diamond cubic Si (Fd-3m), substitutional Ir dopant, charge 0, spin 1/2, about C3v symmetry, nucleus: Si with 4 Si at 2.35 to 2.36 Å, 7.62 Å from the atom with the most spin, mean of 3 alike | HSE (remark: rough, as it's sensitive to the k-mesh; the isotropic part lacks core polarization) | weakest principal silicon-29 hyperfine coupling -3.93 MHz | intermediate-magnitude principal value of the ²⁹Si hyperfine tensor -3.99 MHz | ²⁹Si principal hyperfine coupling constant of largest magnitude -7.21 MHz